Computed values

| formula | space group | method | elastic constant C44 [GPa] | highest zone-centre vibration of the computed cell [cm⁻¹] | Poisson's ratio (Hill average) | longitudinal speed of sound in a polycrystal [km/s] | transverse speed of sound in a polycrystal [km/s] | elastic Debye temperature [K] |
|---|---|---|---|---|---|---|---|---|
| Ti2MnCdC | #123 | SevenNet-l3i5 (machine-learned potential) | 53.89 | 857.6 | 0.338 | 5.740 | 2.843 | 393.9 |